We ran HSE06 hybrid DFT on substitutional Re on the Zr site in a-ZrO (atomic ratio Zr:O = 33.3:66.7) (arithmetic mean over sites) (remark: this method failed its lab check; a learned potential made the glass) and found that its transition level above valence band (+3/+2) is 1.73 eV, its transition level below conduction band (+3/+2) is 3.48 eV, its transition level above valence band (+2/+1) is 2.61 eV, its transition level below conduction band (+2/+1) is 2.60 eV, its transition level above valence band (+1/0) is 3.07 eV and its transition level below conduction band (+1/0) is 2.14 eV. We ran HSE06 hybrid DFT on substitutional Co on the Si site in a-SiO (atomic ratio Si:O = 33.3:66.7) (arithmetic mean over sites) (remark: this method failed its lab check; a learned potential made the glass; HSE06 spreads holes too much in silica) and found that its transition level above valence band (+1/0) is 0.22 eV, its transition level below conduction band (+1/0) is 7.27 eV, its transition level above valence band (0/-1) is 2.68 eV, its transition level below conduction band (0/-1) is 4.81 eV, its transition level above valence band (-1/-2) is 5.66 eV and its transition level below conduction band (-1/-2) is 1.83 eV. We ran r2SCAN meta-GGA on electrons trapped by the film itself in a-AlO (atomic ratio Al:O = 40:60) (arithmetic mean over sites) (remark: the same calculation in HSE06 failed its lab check; a learned potential made the glass) and found that its transition level above valence band (0/-1) is 4.84 eV, its transition level above valence band (-1/-2) is 4.18 eV and its transition level above valence band (0/-2) is 4.51 eV.